Within PBE, monoclinic Ga2AlP2As [#8] (remark: doubtful) is found to have an electron effective mass of 0.36 m0.